DFT results

Compound & Symmetry & Case & Method & Result \\
\hline
Pr2O3 & P-3m1 & +1% uniaxial strain along [0001], other dimensions held & MS2 & net magnetic moment 0.8 μB/atom \\
Cr5Te8 & C2/m & +2% biaxial strain in the (001) plane & DFT-LDA & volume 23 Å³/atom \\